Computed values

We ran PET-OMat-S (machine-learned potential) on Sn3Si3C4Ge2 in No. 8 and found that its heat of formation is 0.52 eV/atom.
We ran r2SCAN+D3(BJ) on Ga4SiGeSe2 in No. 82 and found that its heat of formation is -0.32 eV/atom.
When Pt2Ni3 in Pm is calculated with HSE06 (remark: doubtful: it includes the strain energy of another functional's geometry), the heat of formation is -0.31 eV/atom.
When Hf3SnS4Se2Te2 in No. 8 is calculated with rev-vdW-DF2, the heat of formation is -1.10 eV/atom.
We ran r2SCAN on MgCd5Ga2 in No. 38 and found that its heat of formation is 0.04 eV/atom.
When Mg2SnGe2O8 in No. 12 is calculated with MS2 (remark: doubtful: it includes the strain energy of another functional's geometry), the heat of formation is -2.05 eV/atom.
When Cu5Ge in No. 65 is calculated with HSE06 (remark: doubtful: it includes the strain energy of another functional's geometry), the heat of formation is 0.00 eV/atom.
When HfZrGe in P-62m is calculated with MACE-MPA-0 (machine-learned potential), the heat of formation is -0.63 eV/atom.